First-principles data

BPtRh<sub>2</sub>Y (P4/mmm) | DFT (r2SCAN) | density ρ: 11.15 g/cm^3 | average distance from each atom to its closest neighbor: 2.276 Å | unit cell dimension a: 4.217 Å | cell parameter along the c axis: 4.191 Å | average Y-site bond length (12 nearest neighbors): 2.976 Å
Cd2SnS3 (Immm) | DFT (PBEsol) | density ρ: 5.805 g/cm^3 | average distance from each atom to its closest neighbor: 2.702 Å | unit cell dimension a: 3.892 Å | b lattice parameter: 5.579 Å | cell parameter along the c axis: 11.58 Å | mean bond length at the Cd site for 6-fold coordination: 2.733 Å
Al<sub>4</sub>As<sub>4</sub>Ga<sub>4</sub>P<sub>3</sub>Sb (Pm) | hybrid DFT (HSE06) | density ρ: 4.123 g/cm^3 | average distance from each atom to its closest neighbor: 2.415 Å | unit cell dimension a: 6.935 Å | b lattice parameter: 4.002 Å | cell parameter along the c axis: 13.28 Å | ∠(a, c) of the conventional cell: 100.1 deg
ordered Mg<sub>0.5</sub>Zn<sub>0.5</sub>O (P4/mmm) | DFT (r2SCAN) | density ρ: 5.305 g/cm^3 | average distance from each atom to its closest neighbor: 2.117 Å | unit cell dimension a: 2.999 Å | cell parameter along the c axis: 4.235 Å | average Zn-site bond length (4 nearest neighbors): 2.119 Å
GeN<sub>4</sub>SiSr<sub>2</sub> (I-4) | DFT (r2SCAN) | density ρ: 5.027 g/cm^3 | average distance from each atom to its closest neighbor: 1.983 Å | unit cell dimension a: 5.536 Å | cell parameter along the c axis: 7.157 Å | mean bond length at the Ge site for 4-fold coordination: 1.871 Å | mean bond length at the Si site for 4-fold coordination: 1.760 Å
GaInN<sub>4</sub>Sc<sub>2</sub> (Cmmm) | DFT (r2SCAN) | density ρ: 6.052 g/cm^3 | average distance from each atom to its closest neighbor: 2.201 Å | unit cell dimension a: 6.336 Å | b lattice parameter: 9.086 Å | cell parameter along the c axis: 3.150 Å | average Ga-site bond length (6 nearest neighbors): 2.181 Å
CsCl-type MnPd, +2% (110) biaxial strain | DFT (r2SCAN) (remark: not the ground state) | density ρ: 8.743 g/cm^3 | average distance from each atom to its closest neighbor: 2.674 Å | minimum first-shell distance around Pd: 2.674 Å | first-shell Pd bond distance (max.): 2.748 Å | strain perpendicular to the (110) plane: -2.136 %
HNaSZn (R-3m) | DFT (r2SCAN) | density ρ: 3.054 g/cm^3 | average distance from each atom to its closest neighbor: 2.055 Å | unit cell dimension a: 3.776 Å | cell parameter along the c axis: 32.08 Å | average S-site bond length (3 nearest neighbors): 2.361 Å
AgAu<sub>2</sub>Mg<sub>2</sub>ZnZr<sub>2</sub> (P-4m2) | DFT (r2SCAN) | density ρ: 9.001 g/cm^3 | average distance from each atom to its closest neighbor: 2.864 Å | unit cell dimension a: 4.700 Å | cell parameter along the c axis: 6.666 Å | average Zr-site bond length (8 nearest neighbors): 2.881 Å
Co<sub>2</sub>FeSn (P4/mmm) | DFT (r2SCAN) | density ρ: 9.099 g/cm^3 | average distance from each atom to its closest neighbor: 2.589 Å | unit cell dimension a: 4.167 Å | cell parameter along the c axis: 3.073 Å | average Sn-site bond length (8 nearest neighbors): 2.589 Å
ordered In<sub>0.4</sub>Ga<sub>0.6</sub>Sb (Imm2) | DFT (r2SCAN) | density ρ: 5.563 g/cm^3 | average distance from each atom to its closest neighbor: 2.688 Å | unit cell dimension a: 4.455 Å | b lattice parameter: 22.33 Å | cell parameter along the c axis: 6.289 Å | average Sb-site bond length (4 nearest neighbors): 2.731 Å
ordered Cd<sub>0.75</sub>Hg<sub>0.25</sub>Se (R3m) | hybrid DFT (HSE06) | density ρ: 6.087 g/cm^3 | average distance from each atom to its closest neighbor: 2.663 Å | unit cell dimension a: 4.352 Å | cell parameter along the c axis: 42.60 Å | average Hg-site bond length (4 nearest neighbors): 2.671 Å
GaLu<sub>2</sub>N<sub>5</sub>Y<sub>2</sub> (R-3m) | DFT (r2SCAN) | density ρ: 8.491 g/cm^3 | average distance from each atom to its closest neighbor: 2.341 Å | unit cell dimension a: 3.350 Å | cell parameter along the c axis: 40.29 Å | average Y-site bond length (6 nearest neighbors): 2.409 Å
InLuO<sub>8</sub>W<sub>2</sub> (P-3m1) | hybrid DFT (HSE06) | density ρ: 5.525 g/cm^3 | average distance from each atom to its closest neighbor: 1.906 Å | unit cell dimension a: 5.971 Å | cell parameter along the c axis: 7.646 Å | average Lu-site bond length (6 nearest neighbors): 2.205 Å
Cu<sub>3</sub>Ge<sub>2</sub>SiTi<sub>3</sub> (P-62m) | DFT (r2SCAN) | density ρ: 6.650 g/cm^3 | average distance from each atom to its closest neighbor: 2.476 Å | unit cell dimension a: 6.245 Å | cell parameter along the c axis: 3.753 Å | average Ti-site bond length (15 nearest neighbors): 2.912 Å
CN<sub>2</sub>TiW<sub>2</sub> (Amm2) | DFT (r2SCAN) | density ρ: 12.43 g/cm^3 | average distance from each atom to its closest neighbor: 2.157 Å | unit cell dimension a: 2.809 Å | b lattice parameter: 2.897 Å | cell parameter along the c axis: 14.95 Å | average Ti-site bond length (6 nearest neighbors): 2.199 Å
Be<sub>2</sub>MgS<sub>2</sub>Se<sub>2</sub>Zn (P2) | DFT (r2SCAN) | density ρ: 3.588 g/cm^3 | average distance from each atom to its closest neighbor: 2.246 Å | unit cell dimension a: 5.291 Å | b lattice parameter: 5.283 Å | cell parameter along the c axis: 5.459 Å | ∠(a, c) of the conventional cell: 90.42 deg
Ba<sub>3</sub>Ga<sub>4</sub>O<sub>9</sub> (R-3m) | DFT (r2SCAN) | density ρ: 6.810 g/cm^3 | average distance from each atom to its closest neighbor: 2.124 Å | unit cell dimension a: 5.578 Å | cell parameter along the c axis: 22.67 Å | average Ga-site bond length (6 nearest neighbors): 2.035 Å
Ca<sub>2</sub>GeO<sub>4</sub> (calcium orthogermanate) (Fddd) | DFT (r2SCAN) | density ρ: 3.691 g/cm^3 | average distance from each atom to its closest neighbor: 1.917 Å | unit cell dimension a: 6.308 Å | b lattice parameter: 10.11 Å | cell parameter along the c axis: 12.24 Å | average Ca-site bond length (6 nearest neighbors): 2.389 Å; vs experiment: Ca2GeO4 (γ, olivine type, Pnma): density 3.53 g/cm³
As<sub>3</sub>Ga<sub>5</sub>N<sub>2</sub> (R3m) | DFT (r2SCAN) | density ρ: 5.570 g/cm^3 | average distance from each atom to its closest neighbor: 2.168 Å | unit cell dimension a: 3.696 Å | cell parameter along the c axis: 45.48 Å | average As-site bond length (4 nearest neighbors): 2.371 Å
Cu<sub>4</sub>RuTi<sub>3</sub> (P4/mmm) | DFT (r2SCAN) | density ρ: 7.702 g/cm^3 | average distance from each atom to its closest neighbor: 2.573 Å | unit cell dimension a: 3.106 Å | cell parameter along the c axis: 11.15 Å | average Cu-site bond length (14 nearest neighbors): 2.749 Å
BiEr<sub>2</sub>N<sub>2</sub> (I4/mmm) | DFT (PBEsol) | density ρ: 10.25 g/cm^3 | average distance from each atom to its closest neighbor: 2.458 Å | unit cell dimension a: 4.086 Å | cell parameter along the c axis: 11.09 Å | average N-site bond length (4 nearest neighbors): 2.212 Å
Cu<sub>2</sub>O<sub>4</sub>Si (I-42d) | DFT (PBEsol) | density ρ: 4.670 g/cm^3 | average distance from each atom to its closest neighbor: 1.726 Å | unit cell dimension a: 6.984 Å | cell parameter along the c axis: 6.390 Å | average Cu-site bond length (4 nearest neighbors): 1.935 Å
CsKMg<sub>2</sub>Sb<sub>2</sub> (P4mm) | DFT (r2SCAN) | density ρ: 3.658 g/cm^3 | average distance from each atom to its closest neighbor: 3.194 Å | unit cell dimension a: 4.876 Å | cell parameter along the c axis: 8.861 Å | average Sb-site bond length (4 nearest neighbors): 2.929 Å